Simulation summary

formula  symmetry  method  ωLO,max [cm-1]
orthorhombic Sc2S3 (scandium sulfide)  Fddd  DFT-r2SCAN  400